Calculated properties

Within r2SCAN+U, CoCr4O10 in P42/mnm, no. 136 is found to have a ΔHf of -1.84 eV per atom.
Within r2SCAN+U, Na2Mn3F12 in Cmm2, no. 35 is found to have a ΔHf of -2.77 eV per atom.